Simulation summary

| Crystal | Space group | System | Theory | Remark | top zone-centre optical mode [1/cm] |
|---|---|---|---|---|---|
| Hf2RhCu3 | P4mm | - | HSE06 | without LO-TO splitting | 201 |
| orthorhombic In<sub>4</sub>AlPAs<sub>4</sub> | Imm2 | pressurized to 4.5 GPa | PBEsol | without LO-TO splitting | 366 |
| hexagonal CsScS<sub>2</sub> | P6<sub>3</sub>/mmc | uniaxial strain ∥ [1-100]: -1.5% | HISS | without LO-TO splitting | 389 |
| trigonal In<sub>4</sub>N<sub>2</sub>PSb | P3m1 | lattice fixed to that of In<sub>4</sub>N<sub>2</sub>PAs | r²SCAN | without LO-TO splitting | 527 |
| trigonal PbZnTe<sub>2</sub> | P3m1 | - | LDA | without LO-TO splitting | 220 |
| hexagonal Ba<sub>2</sub>PdAuP<sub>2</sub> | P-6m2 | - | PBEsol | without LO-TO splitting | 263 |
| VPd2Ag | P4/mmm | - | LDA | without LO-TO splitting | 284 |
| tetragonal Y<sub>2</sub>CdCu<sub>3</sub> | P4mm | - | PBEsol | without LO-TO splitting | 197 |
| hexagonal AuIn | P6<sub>3</sub>/mmc | - | r²SCAN | without LO-TO splitting | 148 |
| MgLaY | Cmcm | - | PBEsol | without LO-TO splitting | 208 |
| rhombohedral In<sub>2</sub>Ga<sub>3</sub>P<sub>3</sub>As<sub>2</sub> | R3m | - | MACE-MPA-0+D3(BJ) (machine-learned potential) | without LO-TO splitting | 363 |
| tetragonal Ti<sub>2</sub>MoPd | P4/mmm | - | HSE06 | without LO-TO splitting | 306 |
| monoclinic Cu<sub>2</sub>HgSnSTe<sub>3</sub> | Cm | pressurized to 3 GPa | PET-OMat-S (machine-learned potential) | without LO-TO splitting | 300 |
| fergusonite LuNbO<sub>4</sub> | - | +1% biaxial strain parallel to (001) | PBEsol | without LO-TO splitting | 793 |
| tetragonal NbRh<sub>2</sub>Cu | P4/mmm | - | PET-OMat-S (machine-learned potential) | without LO-TO splitting | 213 |
| GeZr2S3Se3 | P3m1 | - | r2SCAN+rVV10 | without LO-TO splitting | 343 |